First-principles data

compound	system	theory	remark	number of broken back bonds per cell
bare TiN(100) following hydrogen adsorption, 2.8 × 10¹⁴ cm⁻² H added	0.71 nm² slab cell	r²SCAN+rVV10	-	0.0
initially bare Al(110), after adsorbing 17.8 N per nm²	0.90 nm² cell	r²SCAN+rVV10	a rebuilt layer, which a real surface needn't reach	48
surface formed by adsorbing H atoms on bare amorphous InGaZnO4 at an areal density of 6.9 nm⁻²	1.16 nm² slab cell	r²SCAN+rVV10	a rebuilt layer, which a real surface needn't reach; one patch of a glass that a learned potential made	8
fluorinated HfO2(-111) (monoclinic, rearranged, with F) following O → 2 F substitution at 2.3 sites/nm²	1.31 nm² slab cell	r²SCAN+rVV10	a rebuilt layer, which a real surface needn't reach	4
Br-exchanged β-Si3N4(0001) (initially 6.0 NH2 and 6.0 NH per nm², 2.0 NH2 per nm² replaced by Br)	1.50 nm² slab cell	r²SCAN+rVV10	-	0.0
clean p(2×2)-reconstructed Si(100) surface with asymmetric (buckled) dimers after uptake of 6.8 F atoms/nm²	1.18 nm² slab cell	r²SCAN+rVV10	-	0.0
Si0.5Ge0.5(100), with OH on each dimer's Si and H on its Ge, on alternate sides of the row, after replacing 1.6 OH per nm² by F	1.23 nm² cell	r²SCAN+rVV10	one random arrangement of the alloy	0.0
(0001) face of α-quartz SiO2 with 9.7 geminal silanols per nm², after 3.5 OH per nm² were substituted by Cl	1.44 nm² slab cell	r²SCAN+rVV10	-	0.0
tungsten (110) surface, bare before adsorption, with 21.2 × 10¹⁴ O atoms/cm² adsorbed	0.85 nm² slab cell	r²SCAN+rVV10	a rebuilt layer, which a real surface needn't reach; this coverage is unstable against its neighbours, or a lower structure was missed	10
initially bare rutile TiO2(110), after replacing 5.2 O per nm² by 2 Cl each	1.15 nm² cell	r²SCAN+rVV10	a rebuilt layer, which a real surface needn't reach; sensitive to the slab's thickness	3
fluorinated ZrO2(-111) (monoclinic, rearranged, with F) following O → 2 F substitution at 1.5 sites/nm²	1.33 nm² slab cell	r²SCAN+rVV10	a rebuilt layer, which a real surface needn't reach	6
hydroxylated α-Al2O3(0001) with 15.3 bridging OH/nm², after adsorption of 5.8 HCl/nm²	1.37 nm² slab cell	r²SCAN+rVV10	-	0.0
initially bare wurtzite ZnO(10-10), after replacing 8.9 O per nm² by S	1.34 nm² cell	r²SCAN+rVV10	a rebuilt layer, which a real surface needn't reach	1
initially bare (10-10) surface of AlN after replacing 6.5 N per nm² with 3 F each	0.93 nm² slab cell	r²SCAN+rVV10	a rebuilt layer, which a real surface needn't reach	2
initially bare CoSi2(111), ending in a Si-Co-Si trilayer, after adsorbing 3.6 F per nm²	1.10 nm² slab cell	r²SCAN+rVV10	-	0.0
copper (111) surface, bare before adsorption, with 9.1 × 10¹⁴ N atoms/cm² adsorbed	0.66 nm² slab cell	r²SCAN+rVV10	a rebuilt layer, which a real surface needn't reach	37